When NiCaN [P42/mmc, no. 131] (double counting: following, bands: r2scan, kelvin: 600, wavelength: 5000) is calculated with r²SCAN+DMFT at 600 K with no U on the anions, the calculated paramagnetic-state gap in the dynamical mean-field theory calculation of optical properties is 0.0 eV, the DMFT-calculated reflectivity R at λ = 5000 nm is 77 %, the optical absorption coefficient α at λ = 5000 nm (DMFT) is 36.1 per μm, the ∫σ_DMFT(ω)dω/∫σ_band(ω)dω for ħω below 0.5 eV is 85 %, the DMFT solar absorptance of a flat surface is 59 % and the light transmittance τ_v (metal film, thickness 10 nm, DMFT) is 69 %.

When NbTi2O6 [I41/amd, no. 141] (double counting: following, bands: r2scan, kelvin: 600, wavelength: 633) is calculated with r²SCAN+DMFT at 600 K with no U on the anions, the calculated paramagnetic-state gap in the dynamical mean-field theory calculation of optical properties is 0.0 eV, the DMFT-calculated reflectivity R at λ = 633 nm is 8 %, the optical absorption coefficient α at λ = 633 nm (DMFT) is 5.7 per μm, the ∫σ_DMFT(ω)dω/∫σ_band(ω)dω for ħω below 0.5 eV is 86 %, the α_sol (flat metal surface, DMFT) is 76 % and the DMFT-calculated visible light transmission (VLT) through a 10 nm layer is 93 %.

We ran r²SCAN+DMFT at 600 K with no U on the anions on V6HfLi2N9 [P63/mcm, no. 193] (double counting: following, bands: r2scan, kelvin: 600, wavelength: 5000) and found that its calculated paramagnetic-state gap in the dynamical mean-field theory calculation of optical properties is 0.0 eV, its DMFT-calculated reflectivity R at λ = 5000 nm is 87 %, its optical absorption coefficient α at λ = 5000 nm (DMFT) is 26.8 per μm, its ∫σ_DMFT(ω)dω/∫σ_band(ω)dω for ħω below 0.5 eV is 89 %, its DMFT solar absorptance of a flat surface is 60 % and its light transmittance τ_v (metal film, thickness 10 nm, DMFT) is 28 %.

We ran r²SCAN+DMFT at 600 K with no U on the anions on spinel LiTi2O4 [Fd-3m] (double counting: following, bands: r2scan, kelvin: 600, wavelength: 633) and found that its calculated paramagnetic-state gap in the dynamical mean-field theory calculation of optical properties is 0.0 eV, its DMFT-calculated reflectivity R at λ = 633 nm is 4 %, its optical absorption coefficient α at λ = 633 nm (DMFT) is 3.0 per μm, its ∫σ_DMFT(ω)dω/∫σ_band(ω)dω for ħω below 0.5 eV is 79 %, its α_sol (flat metal surface, DMFT) is 79 % and its DMFT-calculated visible light transmission (VLT) through a 10 nm layer is 95 %.

We ran PBEsol+DMFT at 600 K with no U on the anions and a fixed double counting on FeCoP2 [Pmn21] (double counting: fixed, bands: pbesol, kelvin: 600, wavelength: 5000) and found that its calculated paramagnetic-state gap in the dynamical mean-field theory calculation of optical properties is 0.0 eV, its DMFT-calculated reflectivity R at λ = 5000 nm is 84 %, its optical absorption coefficient α at λ = 5000 nm (DMFT) is 20.1 per μm, its ∫σ_DMFT(ω)dω/∫σ_band(ω)dω for ħω below 0.5 eV is 88 %, its α_sol (flat metal surface, DMFT) is 50 % and its light transmittance τ_v (metal film, thickness 10 nm, DMFT) is 27 %.

We ran r²SCAN+DMFT at 600 K with no U on the anions on Ti5Ca4N9 [C2/m, no. 12] (double counting: following, bands: r2scan, kelvin: 600, wavelength: 5000) and found that its calculated paramagnetic-state gap in the dynamical mean-field theory calculation of optical properties is 0.0 eV, its DMFT-calculated reflectivity R at λ = 5000 nm is 79 %, its optical absorption coefficient α at λ = 5000 nm (DMFT) is 22.0 per μm, its ∫σ_DMFT(ω)dω/∫σ_band(ω)dω for ħω below 0.5 eV is 99 %, its DMFT solar absorptance of a flat surface is 72 % and its light transmittance τ_v (metal film, thickness 10 nm, DMFT) is 68 %.

We ran r²SCAN+DMFT at 600 K with no U on the anions and a fixed double counting on Al3Fe9S16 [P-4m2, no. 115] (double counting: fixed, bands: r2scan, kelvin: 600, wavelength: 5000) and found that its calculated paramagnetic-state gap in the dynamical mean-field theory calculation of optical properties is 0.0 eV, its DMFT-calculated reflectivity R at λ = 5000 nm is 68 %, its optical absorption coefficient α at λ = 5000 nm (DMFT) is 13.1 per μm, its ∫σ_DMFT(ω)dω/∫σ_band(ω)dω for ħω below 0.5 eV is 84 %, its DMFT solar absorptance of a flat surface is 65 % and its light transmittance τ_v (metal film, thickness 10 nm, DMFT) is 48 %.

When Ti4Sc3N8 [R-3m, no. 166] (double counting: following, bands: r2scan, kelvin: 600, wavelength: 5000) is calculated with r²SCAN+DMFT at 600 K with no U on the anions, the calculated paramagnetic-state gap in the dynamical mean-field theory calculation of optical properties is 0.0 eV, the DMFT-calculated reflectivity R at λ = 5000 nm is 94 %, the optical absorption coefficient α at λ = 5000 nm (DMFT) is 34.5 per μm, the ∫σ_DMFT(ω)dω/∫σ_band(ω)dω for ħω below 0.5 eV is 97 %, the DMFT solar absorptance of a flat surface is 66 % and the light transmittance τ_v (metal film, thickness 10 nm, DMFT) is 55 %.